Computed values

CsGeI2Br (space group Pmmm), at 1 GPa by DFT (PBE) → longest distance from I to its first shell of neighbours 3.031 Å, change in volume -5.190 %
I6PbSrTl2 (space group C2/m), (001) plane strained biaxially by -1.5% by r2SCAN meta-GGA → longest distance from I to its first shell of neighbours 3.636 Å, strain normal to the (001) plane 1.347 %
ordered AuBr0.5I0.5 (space group Amm2), (010) plane strained biaxially by -1% by PBE+D3(BJ) → longest distance from I to its first shell of neighbours 2.668 Å, strain normal to the (010) plane 0.326 %
AsCaIMg (space group Pmm2), (001) plane strained biaxially by +1% by DFT (PBEsol) → longest distance from I to its first shell of neighbours 3.134 Å, strain normal to the (001) plane -1.440 %
beta-BiI, uniaxial strain ε = +1% along [100] by r2SCAN+D3(BJ) → longest distance from I to its first shell of neighbours 3.125 Å
AsIPbSr (space group Pmm2), at 0.5 gigapascals by DFT (PBEsol) → longest distance from I to its first shell of neighbours 3.162 Å, change in volume -2.555 %
AuITe2 (space group Pmma), (001) plane strained biaxially by -1% by DFT (PBEsol) → longest distance from I to its first shell of neighbours 4.039 Å, strain normal to the (001) plane 1.090 %
IMn2P (space group Cm), uniaxial strain ε = -2% along [100] by DFT (PBE) → longest distance from I to its first shell of neighbours 3.257 Å, mean transverse strain 0.237 %
I3In4Sb3 (space group P2/m), (001) plane strained biaxially by -2.25% by DFT (PBEsol) → longest distance from I to its first shell of neighbours 3.193 Å, strain normal to the (001) plane 1.320 %
Li2PdI6 (space group I4/mmm), at 1 GPa by DFT (PBE) (remark: doubtful) → longest distance from I to its first shell of neighbours 2.991 Å
Tl2ClI (space group Amm2), -0.8% biaxial strain in the (001) plane by rev-vdW-DF2 → longest distance from I to its first shell of neighbours 3.730 Å, strain normal to the (001) plane 0.315 %
IPdSb (space group Pca21), (001) plane strained biaxially by -3% by PBE+D3(BJ) → longest distance from I to its first shell of neighbours 3.086 Å, strain normal to the (001) plane 3.920 %